β-Ga2O3, Li-for-Ga substitution (Li_Ga), charge -2, on the Ga site with 6 O at 1.94 to 2.07 Å, atom: Ga with 6 O at 1.87 to 2.16 Å, 3.0 Å from the defect by PBEsol ΔSCF on r2SCAN geometries (remark: such values missed their lab check, which had only other elements) → Ga 2p core-level shift relative to the same site in the perfect crystal -0.94 eV, Ga 2p BE shift referenced to the mean over Ga sites in the pristine host -1.01 eV
amorphous multicomponent oxide with In, Ga and Zn cations in a mole ratio of 2:1:1, Ga atom (neighbours O at 1.89, 1.92, 1.99 and 2.08 Å; H at 1.58 Å; nearest metal Zn at 2.88 Å; 1.58 Å from the defect) at an O vacancy holding two H (charge 0; as two H on metals; the missing O was bonded to 2 Ga and 1 Zn; nearest metals Ga at 1.9 Å, Zn at 1.9 Å, Ga at 2.2 Å, Ga at 2.8 Å and In at 3.6 Å) by r2SCAN ΔSCF (remark: not checked against measurements; a learned potential made the glass; includes a lasting rearrangement of the glass) → gallium 2p core-level binding energy minus its mean value in the film without defects -0.28 eV
am-InGaZnO4, Ga atom (neighbours O at 1.84, 1.85 and 1.87 Å; H at 1.57 Å; nearest metal Zn at 2.96 Å; 1.57 Å from the defect) at an O vacancy holding one H (charge +1; as H on metal; the missing O was bonded to 1 In, 1 Ga and 2 Zn; nearest metals Ga at 1.9 Å, In at 2.3 Å, Zn at 2.6 Å, Zn at 3.1 Å and In at 3.6 Å) by HSE06 ΔSCF on r2SCAN geometries (remark: not checked against measurements; a learned potential made the glass; includes a lasting rearrangement of the glass; without the cell's charged background, about 0.2 eV higher per unit of positive charge) → gallium 2p core-level binding energy minus its mean value in the film without defects -0.19 eV
pseudomorphic Al0.25Ga0.75As on GaAs(001), Ga atom (bonded to 4 As at 2.46 Å; 6.4 Å into the Al0.25Ga0.75As from the interface) in a stack by HSE06 ΔSCF (remark: atoms' shifts narrowly missed their lab check; one small model of the interface; the alloy is an ordered stand-in; includes this model's interface dipole) → Ga 2p core-level shift with respect to the mean binding energy in the GaAs interior 0.04 eV